polar Pca2₁ Hf0.5Zr0.5O2 with cation-site fractions of 6.25% Sr and 6.25% W, zero stress, single Hf14Zr14Sr2W2O64 SQS, homogeneous polarization switching via the tetragonal phase by HSE06 on r²SCAN+rVV10 geometries -> calculated energy band gap (at the transition state) 4.19 eV
O3 W1 (P2_1/c, no. 14), Pt incorporated on the W sublattice by HSE06 (remark: this charge state isn't settled) -> minimum Pt–O interatomic distance in charge state -1 1.88 Å, platinum displacement from the lattice site in the -1 charge state 0.25 Å, minimum Pt–O interatomic distance in charge state -2 1.93 Å, platinum displacement from the lattice site in the -2 charge state 0.20 Å, minimum Pt–O interatomic distance in charge state -3 1.93 Å, platinum displacement from the lattice site in the -3 charge state 0.19 Å
Si2 Ti1 (P6_222, no. 180), C40 structure, uniaxial tension along [2-1-10], all other stress components relaxed by r²SCAN -> true tensile stress at 15% strain 24.6 GPa, true tensile stress at 17.5% strain 24.0 GPa
amorphous InGaZnO4 cooled from the melt at 270 K/ps, O atom (of those within 4 Å) whose 1s level changes most at an O vacancy (charge 0) by r²SCAN with a full core hole (remark: such values missed their lab check; a learned potential made the glass; some sites may ionize in a larger cell; some sites aren't minima in HSE06; some sites include a lasting rearrangement of the glass) -> mean O K-edge onset energy of the 3 sites coordinated by 2 In and 2 Zn (at a cross section of 0.25 Mb, 1 eV broadening, aligned to the experimental ZnO peak) 531.42 eV, photon energy at which the O K-edge absorption cross-section rises to 0.25 Mb (mean of the 4 sites where the absorber is bonded to 3 In, 1 eV broadening, calibrated on the experimental ZnO peak) 530.94 eV, 3-site average of the K-shell photoabsorption threshold E_th of O in a coordination environment of 1 In, 1 Ga and 1 Zn (0.25 Mb crossing, 1 eV smearing, calibrated to the experimental ZnO peak position) 531.28 eV, O K-edge XAS centroid (528–548 eV, 1 eV broadening, calibrated to the measured ZnO peak, averaged over 32 sites) 538.48 eV, O K-edge absorption centroid (528–548 eV, 1 eV broadening, calibrated to the measured ZnO peak, minimum over 32 sites) 537.90 eV, highest O K-edge XAS centroid among 32 sites (528–548 eV window, 1 eV broadening, aligned to the experimental peak of ZnO) 538.98 eV
monoclinic Ga2O3, Be–Hf complex (Be_Ga–Hf_Ga), C1-symmetry pair on gallium sites with coordination numbers 6 and 4, Q = 0 e by PBEsol at r²SCAN's lattice -> average distance between the defect Be atom and 2 neighboring O atoms 1.652 Å
monoclinic HfO2, Sr–Li complex (Sr_Hf–Li_i), charge 0, spin 1/2, about C1 symmetry, nucleus: Sr with 7 O at 2.27 to 2.52 Å, part of the defect, 4.43 Å from the atom with the most spin by HSE06 (remark: this charge is never the stable one; the isotropic part lacks core polarization) -> isotropic hyperfine interaction constant A_iso for ⁸⁷Sr -9.07 MHz, dipolar hyperfine coupling constant T of ⁸⁷Sr (A∥ = a_iso + 2T) -2.88 MHz
bixbyite Sc2O3, Al–Al complex (Al_Sc–Al_Sc), C1-symmetric defect with net charge +1 by r²SCAN -> mean Al–O distance over 3 neighbors of the defect Al with the shorter nearest-O distance 1.881 Å, mean bond length d_Al–O over 5 bonds of the defect Al whose shortest bond to O is the longer of the two 1.948 Å, total spin moment m_spin 1 μ_B
a-Si:H with 10 at.% H (H12Si108 model), reaction Si-Si + HBr → Si-Br + H-Si of one molecule with one Si-Si bond, one 2.29 Å bond taken as representative, with the attacked Si bonded to 1 H and 3 Si and the leaving Si bonded to 4 Si at angles of 103°, 113° and 123° to the bond by PBE0-D3(BJ) on r²SCAN+rVV10 geometries (remark: a learned potential made the glass) -> calculated electronic gap of the cell at k = 0 before the gas molecule enters 2.23 eV, calculated Γ-point band gap of the supercell in the pre-reaction complex 2.18 eV
interstitial O near the interface of Al2O3 on GaN(0001), 3.8 Å into the amorphous Al2O3 from interface 1, the Ga face, (0001), of GaN against Al2O3, bonded to 2 Al + 1 O at charge 0, bonded to 3 Al at charge -2 by r²SCAN (remark: one site in one model; the same calculation in HSE06 missed its lab check) -> energy of the 0/-2 transition level relative to the valence-band edge of GaN 0.51 eV
chlorine-modified α-Al2O3(1-102) (0.8 O/nm² of the bare surface replaced, each by 2 Cl), reaction O(surface) + Cl2(g) → 2 Cl(surface) + 1/2 O2(g), simulation cell with a 1.22 nm² cross-section parallel to the surface by r²SCAN+rVV10 (remark: not checked against measurements) -> ΔE_r averaged over coverage from 0 to this value -0.57 eV
hydrogen interstitial defect in amorphous In-W-Zn oxide of metal composition In:W:Zn = 3:1:2, -1 charge state, H–In bond lengths 1.85 Å and 1.92 Å, shortest H···O distance 2.59 Å by r²SCAN (remark: a learned potential made the glass; this method's wavenumbers just missed their lab check) -> harmonic ν_max of H 1555 cm^-1, net atomic charge of H from Bader analysis -0.43 e
isolated Au adatom on Ni(111) under 1.5% biaxial compressive strain by transition-state theory on r²SCAN+rVV10 with RPBE's prefactor (remark: not checked against measurements) -> single-path hopping rate in the most favourable direction at 25 °C 3.3e+10 s⁻¹